{"formula": "MoSn3Te8", "sg": "#156", "xc": "LDA", "spin polarization near the Fermi level [%]": 4.85}